Simulation summary

- C in place of one N atom in the top plane of the TiN(100) surface: rev-vdW-DF2 (remark: this method missed its lab check on pure metals; run without spin, though it may be magnetic) substitution energy (C taken from gaseous CH4 minus 2 H2, N returned to gaseous NH3 minus 3/2 H2) 2.11 eV, ΔE_seg (this site minus the equivalent site at 4.3 Å depth) 0.21 eV
- hydrogen-passivated silicon (001) surface with 2×1 periodicity, reaction PH3(g) + H* → PH2* + H2(g) (exchange with a surface group; the two bonds swap partners) at a surface Ge atom next to Si, 2.36 nm² supercell: transition-state theory on r2SCAN+rVV10 (remark: not checked against measurements) log10 of the reaction rate per free site in s⁻¹ from the gas at 1 Torr and 400 °C -11.4, log10 of the reaction rate per free site in s⁻¹ from the gas at 1 Torr and 600 °C -8.0, log10 of the reaction rate per free site in s⁻¹ from the gas at 1 Torr and 800 °C -5.8, log10 of the reaction rate per free site in s⁻¹ from the gas at 1 Torr and 1000 °C -4.3
- amorphous InGaZnO₄, O atom (of those within 4 Å) whose 1s level changes most at an O vacancy (charge 0): HSE06 on r2SCAN geometries (remark: such values missed their lab check; a learned potential made the glass; some sites may ionize in a larger cell; some sites include a lasting rearrangement of the glass) size of the quadrupole coupling C_Q of ¹⁷O (mean over the 5 sites where it's bonded to 1 In, 1 Ga and 2 Zn) 2.57 MHz, ¹⁷O C_Q magnitude (mean of the 4 sites with 1 In and 3 Zn neighbors) 2.78 MHz
- SiI₄ adsorbed on the silicon-terminated (021) face of the C49 polymorph of TiSi₂ (a axis shortest, b axis longest): detailed balance with unit sticking on r2SCAN+rVV10//rev-vdW-DF2 (remark: the same calculation in rev-vdW-DF2 missed its lab check on binding energies; some starts fell apart, so it may be short-lived) log10 of the thermal desorption rate constant k_des in s⁻¹ at 200 °C 11.2, log10 of the thermal desorption rate constant k_des in s⁻¹ at 300 °C 12.2, log10 of the thermal desorption rate constant k_des in s⁻¹ at 400 °C 12.8
- bare Ru(0001), reaction HfI4 → HfI3* + I* at a full inhibitor layer of aniline (bound by aniline → C6H6N* + ½ H2; 1.9 per nm²), 1.57 nm² cell: r2SCAN+rVV10 (remark: not checked against measurements; an unconfirmed saddle; the inhibitors move aside, over an unknown barrier) TS energy relative to separated reactants -4.04 eV, inhibitor-induced shift in transition-state energy (inhibited minus uninhibited surface, each at its best site) 1.53 eV
- gas-phase dissociative electron attachment e⁻ + Zr(vinyl)(OMe)3 → Zr(OMe)3⁻ + C2H3: PBE0-D3(BJ)//ωB97X-D3(BJ) (remark: not checked against measurements) thermochemical threshold at 0 K 3.11 eV
- P + Rb system (two neutral atoms in free space), lowest state found, referenced to the free atoms: scalar-relativistic Hartree-Fock (remark: not checked against measurements) pair interaction energy at an interatomic distance of 0.2 Å 10377.1 eV, pair interaction energy at an interatomic distance of 0.25 Å 6394.4 eV, pair interaction energy at an interatomic distance of 0.3 Å 4162.2 eV, pair interaction energy at an interatomic distance of 0.35 Å 2858.9 eV, pair interaction energy at an interatomic distance of 0.4 Å 2058.9 eV, pair interaction energy at an interatomic distance of 0.45 Å 1530.4 eV
- rutile TiO₂ (No. 136), molybdenum substitutional on titanium (Mo_Ti): DFT-HSE06 (remark: less sure for a partly filled d or f shell; the host's gap is unsure) (+2/+1) charge transition level above the VBM 2.18 eV, (+2/+1) charge transition level below the CBM 1.23 eV